Computed values

insertion channel of the gas-phase GeH2 + GeCl4 reaction leading to GeH2ClGeCl3 by PW6B95-D3(BJ)//ωB97X-D3(BJ) (remark: the same calculation in ωB97M-V missed its lab check on activation energies) -> ΔH‡ (298 K, singlet path, vs. separated reactants) -14.7 kJ/mol
the gas-phase ligand exchange WH(CH3)5 + AlH3 → WH2(CH3)4 + AlH2(CH3) by ωB97M-V//ωB97X-D3(BJ) (remark: not checked against measurements; the saddle lies below the separated products) -> ΔH‡ (298 K, singlet path, vs. separated reactants) -122.1 kJ/mol
gas-phase abstraction Rh(EtCp)(chd) + CH3 → Rh(cyclo[CH2CHCHCHCHCH])(EtCp) + CH4, chd: 1,3-cyclohexadiene by PBE0-D3(BJ)//ωB97X-D3(BJ) (remark: the same calculation in ωB97M-V missed its lab check on activation energies) -> enthalpy barrier at 298 K with respect to the free reactants on the doublet potential energy surface 14.2 kJ/mol
protonolysis reaction TiI4(g) + CH3CH2OH(g) → Ti(CH3CH2O)I3(g) + HI(g) by r2SCAN-D4//ωB97X-D3(BJ) (remark: the same calculation in ωB97M-V missed its lab check on activation energies) -> ΔH‡ (298 K, singlet path, vs. separated reactants) 7.8 kJ/mol
protonolysis reaction SiH(CH3)(OCH3)2(g) + CH3OH(g) → SiH(OCH3)3(g) + CH4(g) by ωB97M-V//ωB97X-D3(BJ) (remark: this method missed its lab check on activation energies) -> ΔH‡ (298 K, singlet path, vs. separated reactants) 148.8 kJ/mol
gas-phase abstraction Si(CH3)3(N(CH3)2) + Cl → Si(CH2)(CH3)2(N(CH3)2) + HCl by r2SCAN-D4//ωB97X-D3(BJ) (remark: the same calculation in ωB97M-V missed its lab check on activation energies; the saddle lies below the separated products) -> enthalpy barrier at 298 K with respect to the free reactants on the doublet potential energy surface -64.1 kJ/mol
exchange reaction SiCl3CH3(g) + Al(CH3)3(g) → SiCl2(CH3)2(g) + Al(CH3)2Cl(g) by CCSD(T)//ωB97X-D3(BJ) (remark: not checked against measurements) -> ΔH‡ (298 K, singlet path, vs. separated reactants) 83.3 kJ/mol
the gas-phase abstraction Rh(EtCp)(cod) + OH → Rh(cyclo[C(CHCH3)CHCHCHCH])(cod) + H2O, cod: 1,5-cyclooctadiene by PW6B95-D3(BJ)//ωB97X-D3(BJ) (remark: the same calculation in ωB97M-V missed its lab check on activation energies) -> enthalpy barrier at 298 K with respect to the free reactants on the doublet potential energy surface -35.4 kJ/mol
the gas-phase protolysis MoOCl3 + N2H4 → MoO(NH2NH)Cl2 + HCl by PBE0-D3(BJ)//ωB97X-D3(BJ) (remark: the same calculation in ωB97M-V missed its lab check on activation energies; the saddle lies below the separated products) -> enthalpy barrier at 298 K with respect to the free reactants on the doublet potential energy surface -39.8 kJ/mol
gas-phase abstraction from the zirconium complex Zr(N(CH3)2)4 by H, yielding Zr(CH3NCH2)(N(CH3)2)3 and H2 by PW6B95-D3(BJ)//ωB97X-D3(BJ) (remark: the same calculation in ωB97M-V missed its lab check on activation energies) -> enthalpy barrier at 298 K with respect to the free reactants on the doublet potential energy surface -1.5 kJ/mol
the gas-phase ligand exchange SiH3N(CH3)2 + In(CH3)3 → SiH2(CH3)(N(CH3)2) + InH(CH3)2 by ωB97M-V//ωB97X-D3(BJ) (remark: not checked against measurements) -> ΔH‡ (298 K, singlet path, vs. separated reactants) 84.7 kJ/mol
the gas-phase ligand exchange MoHCl3 + SiH4 → MoH2Cl2 + SiH3Cl by PW6B95-D3(BJ)//ωB97X-D3(BJ) (remark: not checked against measurements) -> ΔH‡ (298 K, triplet path, vs. separated reactants) 83.9 kJ/mol